* amorphous Ga-Zn oxide (Ga:Zn = 1:1), H atom (neighbours Ga at 1.63 Å (which has 3 O), Ga at 2.03 Å (3 O); nearest O at 2.85 and 2.93 Å) at an O vacancy holding one H (charge 0; as H on metal; the missing O was bonded to 3 Ga; nearest metals Ga at 1.9 Å, Ga at 2.0 Å, Ga at 2.4 Å, Zn at 2.9 Å and Zn at 3.4 Å): HSE06 on r2SCAN geometries (remark: a learned potential made the glass; it may ionize in a larger cell; this form is never the stable one in HSE06) l = 0 component of the spin population in the atom's PAW augmentation sphere -0.010 electrons
* tetragonal MoSi2 in I4/mmm, P bound to the Mo vacancy, P next to 7 Si and 1 Mo: PBEsol on rescaled r2SCAN geometries (remark: not checked against measurements) binding energy of interstitial phosphorus to the vacancy excluding ZPE (positive for attraction) 3.97 eV, trapping energy of interstitial phosphorus at the vacancy (positive if trapping is favourable, including r2SCAN zero-point energy) 3.99 eV
* Rh interstitial migrating along the Σ3 (112)[1-10] symmetric tilt boundary of a bicrystal of CsCl-type RhAl: RPBE (remark: not checked against measurements) ΔE_seg (reference: same defect in bulk RhAl, negative = segregation favored) -2.13 eV
* 4H-SiC(0001), with one H on each top Si atom, after replacing 9.2 H per nm² by Br, removal of one surface atom as CBr4(g), 0.98 nm² cell: r2SCAN+rVV10 (remark: not checked against measurements; a rebuilt layer, which a real surface needn't reach; an upper bound; on the hexagonally stacked one of this polytype's two terraces) E_removal (easiest site found, any ligands from the surface) 9.95 eV
* β-Si3N4(0001) terminated with 6.0 NH2/nm² and 6.0 NH/nm², etch step (*N)2(*NH)Si(NH2) + HBr(g) → (*N)2(*NH)SiBr + NH3(g) (HBr replacing NH2), 1.50 nm² cell: transition-state theory on HSE06-D3(BJ)//r2SCAN+rVV10 (remark: r2SCAN+rVV10 missed its lab check on barriers; a higher saddle may lie on the way; the saddle covers only a later part of the step) log10 of the first-order rate constant in s⁻¹ for reaction of the adsorbed reactant at 25 °C -20.9, log10 of the first-order rate constant in s⁻¹ for reaction of the adsorbed reactant at 250 °C -6.3, log10 of the first-order rate constant in s⁻¹ for reaction of the adsorbed reactant at 600 °C 1.6
* zircon (ZrSiO4), magnesium atom occupying a silicon lattice site, with the pure elements as reservoirs: rev-vdW-DF2 with HSE06 band edges (remark: not converged with the cell's size; not checked against measurements) defect formation energy at mid-gap 3.56 eV, favoured charge state with the Fermi energy at the middle of the band gap -2 e
* the product complex of the gas-phase ligand exchange WH2Cl3 + AlH3 → WH3Cl2 + AlH2Cl, doublet: ωB97X-V length of the W–Cl bond that is cleaved in the reaction 4.43 Å, Mayer bond order of the W–Cl bond broken in the reaction 0.00, length of the Al–H bond that is cleaved in the reaction 2.60 Å, Mayer bond order of the Al–H bond broken in the reaction 0.03, W-H bond distance (bond that forms during the reaction) 1.68 Å, Mayer bond order of the W–H bond formed in the reaction 0.93
* α-Al2O3, yttrium atom occupying an aluminum lattice site paired with a magnesium atom occupying an aluminum lattice site, charge +1, spin 1, about C1 symmetry, nucleus: Y with 8 O at 2.07 to 3.04 Å, part of the defect, 3.11 Å from the atom with the most spin: HSE N↑ − N↓ in the atom's Voronoi cell 0.012 electrons, local s-channel spin population (PAW-sphere projection) 0.002 electrons, net p-electron spin within the atom's projector augmented-wave sphere 0.020 electrons, d-projected spin magnetization within the atom's PAW sphere 0.014 electrons, f-orbital spin population in the atom's PAW sphere 0.004 electrons
* the reaction Rh(CH2CHCHCH2)(Cp)* → Rh(Cp)* + CH2CHCHCH2* on Rh(111) precovered with 1.9 (Cp) per nm², 1.57 nm² cell: harmonic transition-state theory on optB88-vdW//rev-vdW-DF2 (remark: the same calculation in rev-vdW-DF2 missed its lab check on clean surfaces' barriers; an adsorbate's ring lies on the surface, and has nearly left its metal; an adsorbed state may be short-lived; the barrier may be too high, as the path starts above the reactants' lowest state; DFT didn't follow the whole path; may be too fast, as any rise to the separated fragments isn't counted) log10(k_f/s⁻¹) at 200 °C -0.9, log10(k_f/s⁻¹) at 300 °C 1.4, log10(k_f/s⁻¹) at 400 °C 3.0
* layered perovskite Sr5Ti4O13 (Ruddlesden-Popper) with 1 La and 1 Na in place of Sr for every 2 formula units, lowest arrangement found, stress-free, space group P1, the ideal Ruddlesden-Popper cell's axes a ≤ b: GGA-PBEsol (remark: not checked against measurements; its symmetry isn't settled) lattice parameter along the a axis 3.867 Å, lattice parameter b 3.868 Å, c-axis length 36.020 Å, unit-cell volume per formula unit (V/Z) 269.39 Å³, mean octahedron–anion–octahedron bond angle 169.6 °
* elementary step CHCHC* → C2H2* + C* on NiAl(100) with Al termination: optB88-vdW//rev-vdW-DF2 (remark: the same calculation in rev-vdW-DF2 missed its lab check) activation barrier relative to the adsorbed reactant 0.96 eV
* cubic Al8SbAs7 in F-43m, hydrogen interstitial, an ordered alloy: r²SCAN minimum H–As interatomic distance in charge state +1 1.56 Å, minimum H–Al interatomic distance in charge state -1 1.87 Å
* dissociation of adsorbed MoO2Cl2 into adsorbed MoOCl2 and O on the I-covered, Si-terminated Mo3Si(110) surface (5.9 I nm⁻²), 1.35 nm² cell: harmonic transition-state theory on RPBE//rev-vdW-DF2 (remark: the barrier may be far too high, as the path may not begin at the reactant's lowest pose; the saddle has no imaginary mode on a rigid slab; the layer rearranges into a higher form than its reference, and a lower one may exist; may be too fast, as any rise to the separated fragments isn't counted) log10 of the unblocked reaction probability per gas-surface encounter at 300 °C (no blocking by the layer) -28.6
* amorphous In-Ga-Zn oxide (In:Ga:Zn = 3:1:2), In atom (bonded to 5 O and 1 H; to 6 O without the defect; 1.88 Å from the defect) at an O vacancy holding two H (charge 0; as two H on metals; the missing O was bonded to 1 In and 2 Zn; nearest metals Zn at 2.0 Å, In at 2.0 Å, Zn at 2.3 Å, In at 3.2 Å and Ga at 3.5 Å): LAK on r2SCAN geometries (remark: such values missed their lab check, which had only other elements; a learned potential made the glass) ¹¹⁵In nuclear quadrupole coupling constant (C_Q) -205 MHz
* amorphous InGaZnO4 with a low mass density of 5.53 g cm⁻³, metal atom (of those within 4 Å) whose 1s level changes most at interstitial H (charge +1): r2SCAN ΔSCF (remark: not checked against measurements; a learned potential made the glass; without the cell's charged background, about 0.2 eV higher per unit of positive charge; some sites aren't minima in HSE06; some sites include a lasting rearrangement of the glass) mean Zn 2p core-level binding-energy shift over 13 Zn sites (relative to the Zn mean in the defect-free film) 0.32 eV, Zn 2p BE shift vs. the defect-free film's Zn mean (lowest of 13 Zn sites) -0.25 eV, maximum ΔE_B(Zn 2p) over 13 Zn-occupied sites, referenced to the mean for Zn in the defect-free film 0.64 eV
* MoCl5 adsorbate on a clean AlN(10-10) substrate, coverage 1.08 per nm², intact: rev-vdW-DF2//r2SCAN+rVV10 (remark: not checked against measurements; partly dissociated, with a bond stretched by over 18%; at best metastable, as a reacted form is lower in r2SCAN+rVV10) adsorption energy E_ads (negative = exothermic) -5.17 eV
* cubic Ir in Fm-3m, Cd in solid solution: PBEsol on r2SCAN geometries (remark: the same calculation in r2SCAN missed its lab check on differences between solutes) equilibrium E_a for diffusion via vacancies, from the ground-state site 4.30 eV
* reaction Ru(Me-amd)2(CO)2* → Ru(CH3NC(CH3)NCH2)(Me-amd)(CO)2* + H* on Ru(0001) precovered with 13.2 Al per nm², 1.59 nm² cell, Me-amd: N,N'-dimethylacetamidinate: RPBE//rev-vdW-DF2 (remark: the barrier may be too high, as the path starts above the reactants' lowest state; the surface itself rearranges; the layer rearranges into a higher form than its reference, and a lower one may exist; the search may have missed a lower arrangement of the layer) E_TS − E(gas-phase reactant) 2.78 eV
* Si(110):H (1 H per top Si) + 1.6 HF/nm², recoil ejection of SiHF2 from the surface, kick along the outward normal to the group SiHF2 as a whole, which has 1 Si-Si bond to the surface and whose Si lies 0.91 Å below the highest atom, 1.25 nm² cell at 0 K, one trajectory after a recoil of 4.869 eV: r2SCAN molecular dynamics net spin moment inside the atomic spheres of the SiHF2 at 14.8 fs 0.00 μB, net spin moment inside the atomic spheres of the SiHF2 at 29.8 fs 0.00 μB, net spin moment inside the atomic spheres of the SiHF2 at 47.8 fs 0.00 μB, net spin moment inside the atomic spheres of the SiHF2 at 70.3 fs 0.00 μB, net spin moment inside the atomic spheres of the SiHF2 at 103.3 fs 0.00 μB
* a shorted capacitor of tetragonal (P4mm) BaTiO3 (001) on SrO-ended SrRuO3(001) and under SrO-ended SrVO3(001), 17 cation planes thick, ending in TiO2, cubic perovskite SrRuO3 and cubic perovskite SrVO3 strained to fit the film, abrupt single-domain model, polarized away from the top interface, reached by spontaneous reversal from the opposite polarity: r2SCAN+rVV10 (remark: not checked against measurements) out-of-plane strain at the film centre with respect to bulk constrained to the same in-plane lattice -0.4 %, bulk ⟨Δz⟩ (mean out-of-plane polar cation–anion offset) 0.14 Å
* anatase-phase TiO2 in which 1 Y and 1 Sb replace Ti atoms in a cell of 16 formula units, lowest arrangement found, stress-free, space group C2, the ideal anatase cell's axes a ≤ b: GGA-PBEsol (remark: not checked against measurements; the cell is polar, so this may be a frozen ferroelectric's response; includes local shifts around the defects) ionic contribution to the polarization based on formal charges 1.9 μC/cm2
* α-cristobalite SiO2(101) surface with 4.9 single silanol groups per nm², band of the bend of OH bonded to Hf and Si (the higher in wavenumber of 2 such; one mode per cell) at the reacting site after the step Ta-O-H* + HfCl4 → Ta-O-HfCl3* + HCl (earlier: TaCl5 binds at O-H and loses Cl as HCl, then H2O replaces the grafted group's Cl with OH, releasing HCl (four times)), 1.6 nm² cell: GGA-PBEsol (remark: such values missed their lab check in r2SCAN+rVV10; the product may have lower forms) harmonic vibrational frequency 1040 1/cm
* hexagonal wurtzite Al0.75Sc0.25N with compensating cation and N vacancies at sublattice site fractions of 2.08% and 2.08% respectively, stress-free, one quasi-random Al35Sc12N47 cell, uniform polarization reversal through the layered hexagonal structure: r2SCAN+rVV10 P_s = ΔP/2 along the c axis 103.3 μC/cm2, mean anion displacement relative to the cations 0.980 Å, average effective charge carried by an anion during switching -3.02 e
* solid Fe2(StBu)2(NO)4, molecular crystal, space group C2/m, 1 formula unit per primitive cell: rev-vdW-DF2 D_calc 1.728 g/cc, lattice repeat distance along the unique axis 12.435 Å, lowest zone-center optical phonon frequency 30 1/cm
* clean tetragonal SrTiO3(001) with TiO2 as the outermost layer, etch step CH2F2(g) → CH2F (on 1 O and 1 Ti) + F (on 1 Ti) (CH2F2 breaking its C-F bond), 1.21 nm² cell: ωB97M-V//r2SCAN+rVV10 (remark: not checked against measurements) activation energy from the adsorbed state 1.49 eV, transition state energy with respect to the separated reactants 0.81 eV, reverse activation energy 3.17 eV, overall energy barrier (largest energy rise from any state to any later state) 1.49 eV
* reaction AlH(CH3)2* → Al(CH3)2* + H* on Al-terminated RuAl(100) precovered with 11.2 CO per nm², 1.07 nm² cell: RPBE//rev-vdW-DF2 (remark: the layer rearranges into a higher form than its reference, and a lower one may exist; an adsorbed state may be short-lived; the surface itself rearranges) reverse barrier height, E_b,rev, from products at infinite separation on the surface 1.34 eV
* SiClN(C(CH3)(NCH(CH3)2))(CH(CH3)2) adsorbed on Ni/Si-terminated NiSi(010) (axes b < a < c): rev-vdW-DF2 q_Bader(ads) -1.21 e, adsorption-induced work function shift Δφ for a surface area of 1.73 nm² per adsorbate -0.54 eV, maximum harmonic vibrational wavenumber of the adsorbate 3059 1/cm
* bixbyite Y2O3, interstitial vanadium diffusion, path: the lowest for long-range travel, charge +2: r²SCAN (remark: the supercell may bias an open shell's anisotropy; not checked against measurements) strain derivative of the migration barrier for biaxial strain in the (001) plane (tensile positive), minimum over orientations -76 meV/%, strain derivative of the migration barrier for biaxial strain in the (001) plane (tensile positive), maximum over orientations -9 meV/%, minimum strain derivative of the migration barrier over orientations, uniaxial stress along [110] (tensile strain positive) -82 meV/%, max. dE_m/dε over orientations (uniaxial stress ∥ [110], tensile ε > 0) 57 meV/%
* SiH2I on Si-terminated tetragonal WSi2(112) in the presence of preadsorbed fluorine (14.5 × 10¹⁴ atoms/cm²), 1.24 nm² cell: r2SCAN+rVV10//rev-vdW-DF2 (remark: the same calculation in rev-vdW-DF2 missed its lab check on clean surfaces; the surface itself rearranges; the layer rearranges into a lower form than its reference; an adsorbed state may be short-lived; the layer has a lower arrangement that the search missed; may include a further rebuilding of the surface) change in adsorption energy relative to the clean surface (positive = weaker binding) 1.27 eV
* Co(PF3)4 on Si-terminated CoSi2(111) with 6.1 preadsorbed Si atoms per nm², 1.49 nm² cell: rev-vdW-DF2 (remark: the surface itself rearranges) closest Co(ads)–Si(surf) contact 2.42 Å, maximum Co–P bond distance in the adsorbate 2.09 Å, maximum F–P bond distance in the adsorbate 1.59 Å
* NH/TiN(111) (1 ML, bulk-continuation N sites), F atom (in F2HN, which has no bond to the surface; bonded to N; one of 2 alike) of reacted NF3 (split into F2HN (with H from the slab, with no bond to the surface) and F (on Ti)), coverage 1.08 per nm²: RPBE ΔSCF on r2SCAN+rVV10 geometries (remark: its lab check passed, but had no case like this; an idealized termination; other products may be lower; a charge-transfer final state, so the main line may lie higher) F 1s BE (vs. E_F, one-point calibration to experiment) 686.36 eV
* neighbouring Co_Mo + O_S defect pair in a free-standing 2H-MoS2 monolayer: r2SCAN+rVV10 (remark: such values missed their lab check) charge-state transition level (+/0) referenced to the VBM 0.28 eV, charge-state transition level (+/0) under the CBM 1.49 eV, (+1/0) charge transition level relative to the vacuum level -5.88 eV, charge-state transition level (0/-) referenced to the VBM 1.31 eV, charge-state transition level (0/-) under the CBM 0.46 eV, (0/-1) charge transition level relative to the vacuum level -4.85 eV